compound & space group & theory & volume [Å³/atom] \\
\hline
Ni$_{2}$PtSn$_{4}$ & C2/m, #12 & r2SCAN+rVV10 & 18.5 \\